Simulation summary

Formula, Case, Functional, Remark, As 3d5/2 core-level shift with respect to the substrate line [eV], Initial-state contribution to the As 3d5/2 core-level shift relative to the substrate peak [eV], ΔBE_final(As 3d5/2) vs. substrate peak [eV]
bare GaAs (110) substrate, "surface As atom (bonded to 3 Ga, and to Ti of the adsorbate; 0.4 Å below the adsorbate-free surface's top heavy atom) beside intact adsorbed TiCl4, coverage 0.74 per nm²", r²SCAN ΔSCF on r²SCAN+rVV10 geometries, "its lab check passed, but had no case like this", 0.15, 0.02, 0.13